DFT results

- Ti2GaSi (P63/mmc): PBEsol softest optical mode frequency at q = 0 (negative if unstable) 94.64 cm-1
- indium suboxide (In2O) (Pn-3m): PBEsol softest optical mode frequency at q = 0 (negative if unstable) -96.52 cm-1
- Pd2InAs (Pmn21): PET-OMat-S (machine-learned potential) softest optical mode frequency at q = 0 (negative if unstable) 74.72 cm-1
- wurtzite boron nitride, -1% uniaxial strain parallel to [11-20]: PBEsol softest optical mode frequency at q = 0 (negative if unstable) 468.0 cm-1, average high-frequency dielectric constant 4.640; vs experiment: unstrained BN (cubic, F-43m): electronic permittivity 4.5 (300 K)
- carbon (C), two-dimensional (2D) nanosheet, isotropic in-plane strain of +2.4%: SevenNet-0 (machine-learned potential) softest optical mode frequency at q = 0 (negative if unstable) 850.2 cm-1
- ordered Sc0.5In0.5N (P4/mmm), +3% uniaxial strain parallel to [001]: PBE+D3(BJ)-ATM softest optical mode frequency at q = 0 (negative if unstable) 109.9 cm-1
- cubic gallium arsenide, uniaxially strained by -4.5% along [111], zero transverse strain: PBE+D3(BJ) softest optical mode frequency at q = 0 (negative if unstable) 276.7 cm-1
- Cr4GeS8 (F-43m): PET-OMat-S (machine-learned potential) softest optical mode frequency at q = 0 (negative if unstable) 140.2 cm-1
- Sc4In3GaN8 (Pm): MACE-MPA-0 (machine-learned potential) softest optical mode frequency at q = 0 (negative if unstable) 58.84 cm-1
- ordered In0.5Ga0.5As (R3m), cell parameters taken from InGaP2: MACE-MPA-0 (machine-learned potential) softest optical mode frequency at q = 0 (negative if unstable) 39.31 cm-1
- ordered PbS0.25Se0.75 (Pmm2): rev-vdW-DF2 softest optical mode frequency at q = 0 (negative if unstable) 14.62 cm-1
- NbRuCoAl (P4mm), -2.4% equibiaxial strain in (001): SevenNet-0 (machine-learned potential) (remark: doubtful: it relaxed to a cell whose proportions differ from the given one's by over 8%) softest optical mode frequency at q = 0 (negative if unstable) 97.32 cm-1
- TlNaF2 (R-3m): PBEsol softest optical mode frequency at q = 0 (negative if unstable) 51.23 cm-1
- NiCuZn2 (Pmmm): PBE softest optical mode frequency at q = 0 (negative if unstable) 127.4 cm-1
- gallium selenide (GaSe) (C2/m): LDA (remark: doubtful: it relaxed to a cell whose proportions differ from the given one's by over 8%) softest optical mode frequency at q = 0 (negative if unstable) 94.85 cm-1
- PbSrTi2O6 (Fm-3m): PBEsol (remark: doubtful) softest optical mode frequency at q = 0 (negative if unstable) -115.7 cm-1
- Cu3Al (P4/mmm): PBE softest optical mode frequency at q = 0 (negative if unstable) 148.0 cm-1
- Al4NPAs2 (Cm): MACE-MPA-0 (machine-learned potential) softest optical mode frequency at q = 0 (negative if unstable) 84.03 cm-1
- AlCu (P-6m2), (0001) in-plane biaxial strain of +2.4%, no out-of-plane cell relaxation: vdW-DF2 softest optical mode frequency at q = 0 (negative if unstable) 142.8 cm-1
- silicon (Si) (Ia-3), -1.5% equibiaxial strain in (001): PET-MAD-S 1.6 (machine-learned potential) softest optical mode frequency at q = 0 (negative if unstable) 172.3 cm-1
- Al2MnAg (P4/mmm): PET-OMat-S (machine-learned potential) softest optical mode frequency at q = 0 (negative if unstable) 75.64 cm-1
- TiMoCo2 (Fm-3m): PET-OMat-S (machine-learned potential) softest optical mode frequency at q = 0 (negative if unstable) 166.7 cm-1
- Pb3Si5 (Pmm2): PET-OMat-S (machine-learned potential) softest optical mode frequency at q = 0 (negative if unstable) 21.67 cm-1
- alpha-GeTe (R3m), -1.5% biaxial strain in the (0001) plane: PBEsol softest optical mode frequency at q = 0 (negative if unstable) 94.21 cm-1
- ZrSiS (P4/nmm): PET-MAD-S 1.6 (machine-learned potential) softest optical mode frequency at q = 0 (negative if unstable) 132.8 cm-1
- alpha-Ti (P63/mmc), +2.25% uniaxial strain along [0001], other dimensions held: LDA softest optical mode frequency at q = 0 (negative if unstable) 100.3 cm-1
- HgZnS2 (Cm): Stillinger-Weber (force field) softest optical mode frequency at q = 0 (negative if unstable) 55.10 cm-1
- B20 osmium monosilicide: PBE softest optical mode frequency at q = 0 (negative if unstable) 120.6 cm-1
- ordered W0.5Mo0.5 (Cmmm), +1.5% equibiaxial strain in (010): CHGNet 0.3.0 (machine-learned potential) softest optical mode frequency at q = 0 (negative if unstable) 60.93 cm-1
- cobalt chloride (CoCl2), two-dimensional (2D) nanosheet, isotropic in-plane strain of +2.4%: PET-OMat-S (machine-learned potential) softest optical mode frequency at q = 0 (negative if unstable) 142.1 cm-1
- Lu2CuGa8 (P4/mmm): r2SCAN softest optical mode frequency at q = 0 (negative if unstable) 61.53 cm-1
- α-cobalt (P63/mmc), +3.6% equibiaxial strain in (0001): r2SCAN (remark: doubtful: the result may have an error that comes from the set-up or the analysis) softest optical mode frequency at q = 0 (negative if unstable) -198.8 cm-1